When EuAuIn [Pnma] is calculated with r²SCAN, the minimum Au–In interatomic distance is 2.83 Å and the minimum Eu–Au interatomic distance is 3.17 Å.
When Na2MnN2 [Ibam] is calculated with r²SCAN, the minimum Mn–N interatomic distance is 1.84 Å and the minimum Na–N interatomic distance is 2.38 Å.
When MnFeV4O12 [C2] is calculated with r²SCAN+U, the minimum V–O interatomic distance is 1.65 Å, the minimum Fe–O interatomic distance is 2.06 Å and the minimum Mn–O interatomic distance is 2.08 Å.
We ran r²SCAN on Ru2Rh3Pt2 [C2/m] and found that its minimum Rh–Pt interatomic distance is 2.67 Å, its nearest-neighbour spacing d(Rh–Rh) is 2.67 Å and its nearest-neighbour spacing d(Ru–Ru) is 2.68 Å.
When ScHf3Rh4 [Pmmm] is calculated with r²SCAN, the minimum Hf–Rh interatomic distance is 2.76 Å and the minimum Sc–Rh interatomic distance is 2.81 Å.
When C10H6ClNO [P2_1/c] is calculated with r²SCAN+rVV10, the minimum C–H interatomic distance is 1.08 Å, the minimum C–O interatomic distance is 1.22 Å, the minimum C–N interatomic distance is 1.29 Å, the nearest-neighbour spacing d(C–C) is 1.37 Å and the minimum C–Cl interatomic distance is 1.76 Å.
We ran r²SCAN on BaPtSi4 [C2/m] and found that its nearest-neighbour spacing d(Si–Si) is 2.39 Å, its minimum Pt–Si interatomic distance is 2.43 Å and its minimum Ba–Si interatomic distance is 3.18 Å.
When HfNi5B2 [Immm] is calculated with r²SCAN, the minimum Ni–B interatomic distance is 2.02 Å and the minimum Hf–B interatomic distance is 2.62 Å.
When Fe3(BO3)F3 [P6_3/m] is calculated with r²SCAN+U, the minimum B–O interatomic distance is 1.39 Å and the minimum Fe–F interatomic distance is 1.98 Å.
We ran r²SCAN on Ta4CrRu3 [P4/mmm] and found that its minimum Ta–Cr interatomic distance is 2.66 Å and its minimum Ta–Ru interatomic distance is 2.71 Å.
We ran r²SCAN on Ni4GaSn [Pmc2_1] and found that its minimum Ni–Ga interatomic distance is 2.37 Å and its minimum Ni–Sn interatomic distance is 2.53 Å.
When Er2Ti2O5S2 [I4/mmm] is calculated with r²SCAN, the minimum Ti–O interatomic distance is 1.80 Å, the minimum Er–O interatomic distance is 2.41 Å and the minimum Er–S interatomic distance is 2.79 Å.
We ran r²SCAN on Sc8CoCu2 [P-1] and found that its minimum Sc–Co interatomic distance is 2.53 Å and its minimum Sc–Cu interatomic distance is 2.58 Å.
When TlAgUS3 [Cmcm] is calculated with r²SCAN+rVV10, the minimum Ag–S interatomic distance is 2.47 Å, the minimum U–S interatomic distance is 2.72 Å and the minimum Tl–S interatomic distance is 3.14 Å.
When Ba3Au4Sb2 [C2/m] is calculated with r²SCAN+rVV10, the minimum Au–Sb interatomic distance is 2.74 Å, the nearest-neighbour spacing d(Au–Au) is 2.76 Å, the minimum Ba–Sb interatomic distance is 3.52 Å and the minimum Ba–Au interatomic distance is 3.53 Å.
When SrMn3Ge2 [P6_3/mmc] is calculated with r²SCAN, the minimum Mn–Ge interatomic distance is 2.55 Å, the nearest-neighbour spacing d(Mn–Mn) is 2.70 Å and the minimum Sr–Ge interatomic distance is 3.26 Å.
When BiAlRuO6 [P4_2nm] is calculated with r²SCAN, the minimum Al–O interatomic distance is 1.90 Å, the minimum Ru–O interatomic distance is 1.96 Å and the minimum Bi–O interatomic distance is 2.11 Å.
We ran r²SCAN on Sc3MnGa3Si2 [P-62m] and found that its minimum Ga–Si interatomic distance is 2.55 Å, its minimum Mn–Ga interatomic distance is 2.58 Å and its minimum Sc–Mn interatomic distance is 2.78 Å.
When C18H14I2N2O2 [P-1] is calculated with r²SCAN+rVV10, the minimum H–O interatomic distance is 1.01 Å, the minimum C–H interatomic distance is 1.08 Å, the minimum C–O interatomic distance is 1.33 Å, the minimum C–N interatomic distance is 1.34 Å, the nearest-neighbour spacing d(C–C) is 1.35 Å and the minimum C–I interatomic distance is 2.10 Å.
We ran r²SCAN+U on CuAs2O6 [C2/m] and found that its minimum As–O interatomic distance is 1.82 Å and its minimum Cu–O interatomic distance is 1.97 Å.
We ran r²SCAN on KTl2GaF6 [Fm-3m] and found that its minimum Ga–F interatomic distance is 1.89 Å, its minimum K–F interatomic distance is 2.50 Å and its minimum Tl–F interatomic distance is 3.12 Å.
When Ti4ZnInC2 [P-6m2] is calculated with r²SCAN, the minimum Ti–C interatomic distance is 2.11 Å, the minimum Ti–Zn interatomic distance is 2.87 Å and the minimum Ti–In interatomic distance is 3.02 Å.
When Ba4Ni3CoS8 [Amm2] is calculated with r²SCAN, the minimum Co–S interatomic distance is 2.27 Å, the minimum Ni–S interatomic distance is 2.30 Å and the minimum Ba–S interatomic distance is 3.13 Å.
When CsZnNpSe3 [Cmcm] is calculated with r²SCAN+rVV10, the minimum Zn–Se interatomic distance is 2.43 Å, the minimum Np–Se interatomic distance is 2.93 Å and the minimum Cs–Se interatomic distance is 3.61 Å.
When Sc5Au4Sn [P4/mmm] is calculated with r²SCAN, the minimum Sc–Au interatomic distance is 2.91 Å and the minimum Sc–Sn interatomic distance is 3.12 Å.
We ran r²SCAN on Nd3Pt4 [R-3] and found that its nearest-neighbour spacing d(Pt–Pt) is 2.90 Å and its minimum Nd–Pt interatomic distance is 2.91 Å.
We ran r²SCAN on Sr2Zn3Ge [Fmmm] and found that its minimum Zn–Ge interatomic distance is 2.53 Å and its minimum Sr–Zn interatomic distance is 3.32 Å.
When Ba2CaCrN4 [Pmmn] is calculated with r²SCAN, the minimum Cr–N interatomic distance is 1.74 Å, the minimum Ca–N interatomic distance is 2.28 Å and the minimum Ba–N interatomic distance is 2.74 Å.
When Sr2CuAgSb2 [P-6m2] is calculated with r²SCAN+rVV10, the minimum Ag–Sb interatomic distance is 2.68 Å, the minimum Cu–Sb interatomic distance is 2.68 Å and the minimum Sr–Cu interatomic distance is 3.44 Å.
When Li2SrPbI6 [R3] is calculated with r²SCAN+rVV10, the minimum Li–I interatomic distance is 2.94 Å, the minimum Pb–I interatomic distance is 3.23 Å and the minimum Sr–I interatomic distance is 3.25 Å.
We ran r²SCAN+rVV10 on C6H6N4O4 [P-1] and found that its minimum H–N interatomic distance is 1.01 Å, its minimum C–H interatomic distance is 1.08 Å, its minimum O–N interatomic distance is 1.24 Å and its minimum C–N interatomic distance is 1.33 Å.
When Tl2VF6 [Immm] is calculated with r²SCAN+U, the minimum V–F interatomic distance is 1.84 Å and the minimum Tl–F interatomic distance is 2.99 Å.